Computed values

## ScBiTe3, V_{Sc}× in a sheet, 35-atom cell
WC results
remark: doubtful: the moment doesn't fit the electron count, so bands are partly filled on this k-mesh
total spin magnetic moment of the cell: 2.279 μB
largest atomic spin magnetic moment: 0.472 μB

## Cd4STe3 [Pmm2], Sb substituting for Cd (next to 4 Te), 1 in 16
HISS results
remark: doubtful
total spin magnetic moment of the cell: 1 μB

## pyrochlore indium digermanate, Rh_{In}, 1 in 8
mBEEF results
total spin magnetic moment of the cell: 2 μB
largest atomic spin magnetic moment: 1.469 μB

## cubic indium(III) nitride, Na_{In}, 1 in 16
DFT-PBEsol results
remark: doubtful: the moment doesn't fit the electron count, so bands are partly filled on this k-mesh
total spin magnetic moment of the cell: 1.859 μB
largest atomic spin magnetic moment: 0.276 μB

## rhombohedral Ba2BiTaO6, Ru_{Ta}, 1 in 4
PBEsol+SOC results
total spin magnetic moment of the cell: 2.986 μB
largest atomic spin magnetic moment: 1.942 μB
maximum absolute local orbital moment: 0.023 μB

## Y3PO3 [P-1], F substituting for O (site 3 of 3), 1 in 12
DFT-r2SCAN results
total spin magnetic moment of the cell: 1 μB
largest atomic spin magnetic moment: 0.120 μB

## CsRb4I5 [No. 166], Ba_{Rb} (site 2 of 2), 1 in 12
r2SCAN+D3(BJ)-ATM results
remark: doubtful: the moment doesn't fit the electron count, so bands are partly filled on this k-mesh
total spin magnetic moment of the cell: 0.780 μB
largest atomic spin magnetic moment: 0.183 μB

## Na2ZnO2 [No. 14], V_{Na}× (site 1 of 2), 40-atom cell
r2SCAN+rVV10 results
total spin magnetic moment of the cell: 0.926 μB
largest atomic spin magnetic moment: 0.162 μB